DFT results

* Mg₃NSb (Pm3̄m, cubic): PBEsol on HSE06 bands + spin-orbit coupling electron mobility averaged over all directions at 300 K 425.6 cm² V⁻¹ s⁻¹, average electron mobility in the strained plane at 300 K 425.6 cm² V⁻¹ s⁻¹, μe at 300 K (⊥ strained plane) 425.6 cm² V⁻¹ s⁻¹, orientation-averaged mobility of holes at 300 K 226.6 cm² V⁻¹ s⁻¹, in-plane averaged hole mobility μh (strained plane, T = 300 K) 226.6 cm² V⁻¹ s⁻¹, μp normal to the strained plane at 300 K 226.6 cm² V⁻¹ s⁻¹
* Hf₂ZrCaO₇ (C2, monoclinic), +2% biaxial strain in the (001) plane: DFT (r2SCAN) energy relative to the unstrained structure 7.200 meV/atom, average in-plane normal stress (+ tensile, − compressive) 3.672 GPa
* Mg4RhAg (P4/mmm): MS-B86bl density of states N(E) averaged over approximately EF ± 0.2 eV 0.276 states/eV per atom
* SnCaBr₄ (C2/m, monoclinic): DFT (LDA) me* 0.54 m0
* ordered Sr₀.₅Ca₀.₅Cl₂ (P4/mmm, tetragonal), 1 + 1 superlattice: PET-MAD-S 1.6 (machine-learned potential) enthalpy of formation -2.79 eV per atom
* Hg₄BeSe₅ (I4̄, tetragonal), -1% biaxial strain in the (001) plane: DFT (r2SCAN) unit-cell edge length a 9.301 Å, unit cell dimension c 6.066 Å, ρ_calc 7.633 g/cm^3, average nearest-neighbor distance 2.453 Å, shortest bond length from Hg to its first coordination sphere 2.657 Å, longest Hg bond length in the first coordination shell 2.694 Å
* Ag₂ZnZr (I4̄m2, tetragonal): r²SCAN+SOC V/N 17.5 Å³ per atom
* PtLaSb (P3m1, trigonal): BEEF-vdW enthalpy of formation -1.16 eV per atom
* YTeH (P-6m2): DFT (r2SCAN) orientationally averaged effective hole mass (harmonic average) 0.217 m0
* GaSbO₄ (gallium antimonate) (C2/m, monoclinic): DFT (r2SCAN) enthalpy of formation -1.67 eV per atom
* NaCsO₂Cl (Cm, monoclinic): DFT (r2SCAN) (remark: without LO-TO splitting) top zone-centre optical mode 1192 cm⁻¹
* SnTi₂ (I4/mmm, tetragonal): hybrid DFT (HSE06) density of states N(E) averaged over approximately EF ± 0.2 eV 0.790 states/eV per atom, avg. Fermi velocity vF 2.221 10⁵ m/s